Calculated properties

SevenNet-l3i5 (machine-learned potential) run on Cd₂NF in I4₁/amd, #141 (remark: without LO-TO splitting) finished: highest-frequency Γ mode without LO–TO splitting = 402 cm-1